DFT results

Rh<sub>2</sub>ZnIn (P4/mmm) by r²SCAN => number of 5p electrons per indium atom in filled states 2.2, DOS-weighted average of E − E<sub>F</sub> over occupied In 5p states -3.86 eV